monoclinic Co5Ni (P2/m)
functional: DFT (PBEsol)
N(E) within ~0.2 eV of EF: 1.095 states/eV per atom
spin polarization ratio near the Fermi energy: -72.40 %
max. atomic spin moment ms: 1.651 Bohr magnetons

monoclinic RhSi (P21/c), -1.2% uniaxial strain along [001]
functional: optB86b-vdW
remark: doubtful: the average over energy may be far from the value at the Fermi level itself, and can even change the other way
N(E) within ~0.2 eV of EF: 0.089 states/eV per atom

B2 MgAg (Pm-3m)
functional: optB88-vdW
N(E) within ~0.2 eV of EF: 0.288 states/eV per atom
mean carrier speed at the Fermi energy: 13.06 10⁵ m/s
Voigt–Reuss–Hill shear modulus: 30.72 GPa
transverse wave speed cT in a polycrystalline solid: 2.265 km s⁻¹
θD from elastic constants: 285.6 K

ZrWS4 (P-6m2)
functional: DFT (r2SCAN)
remark: doubtful
N(E) within ~0.2 eV of EF: 0.162 states/eV per atom

trigonal CuSbCl2I2 (P3m1), at 3 GPa
functional: DFT (PBEsol)
N(E) within ~0.2 eV of EF: 0.511 states/eV per atom

MoReS4, two-dimensional crystal
functional: optB88-vdW
N(E) within ~0.2 eV of EF: 0.557 states/eV per atom

trigonal Ge2Au2Te5 (P-3m1)
functional: LAK
remark: doubtful
N(E) within ~0.2 eV of EF: 0.381 states/eV per atom

orthorhombic Zr2WGe6 (C222), +1.5% shear strain between [100] and [010]
functional: DFT (PBE)
N(E) within ~0.2 eV of EF: 0.295 states/eV per atom
energy relative to the unstrained structure: 1.087 meV/atom
shear stress: 1.367 GPa

CaMgZr2P4 (P4/mmm)
functional: WC
N(E) within ~0.2 eV of EF: 0.270 states/eV per atom

rhombohedral Cd2PF (R-3m)
functional: DFT (LDA)
N(E) within ~0.2 eV of EF: 0.207 states/eV per atom
mean carrier speed at the Fermi energy: 4.793 10⁵ m/s

rhombohedral ZrMoN2 (R-3m)
functional: WC
N(E) within ~0.2 eV of EF: 0.527 states/eV per atom
mean carrier speed at the Fermi energy: 4.874 10⁵ m/s

Zr3Nb2C5 (I4/mmm), at 20 GPa
functional: LAK
N(E) within ~0.2 eV of EF: 0.248 states/eV per atom

C15 LaNi2 (Fd-3m), +1.5% biaxial strain in the (111) plane
functional: DFT (PBE)
N(E) within ~0.2 eV of EF: 0.589 states/eV per atom
energy relative to the unstrained structure: 3.218 meV/atom
mean in-plane normal stress in the tension-positive convention: 2.013 GPa

rhombohedral NaAg4Bi2 (R-3m), on the lattice of NaAg4Sb2
functional: r2SCAN+rVV10
N(E) within ~0.2 eV of EF: 0.268 states/eV per atom

In3GaTe3Se (Immm)
functional: DFT (PBEsol)
N(E) within ~0.2 eV of EF: 0.397 states/eV per atom

rhombohedral SnTiN2 (R-3m), at 5 GPa
functional: DFT (PBE)
N(E) within ~0.2 eV of EF: 0.172 states/eV per atom
mean carrier speed at the Fermi energy: 2.780 10⁵ m/s